DFT results

Within r2SCAN+rVV10, initially bare Pd(111), after adsorbing 3.8 Br per nm² (0.79 nm² cell) (remark: from a provisional projection; its electronic state is in doubt; r2SCAN+rVV10's magnetism here may be an artefact) is found to have a mean ICOHP of the intact Pd–Pd back bonds before modification, for surface Pd bonded to 1 Br of the added atoms of -0.91 eV and an ICOHP_avg,after of retained Pd–Pd back bonds for surface Pd coordinated by 1 added Br of -0.86 eV.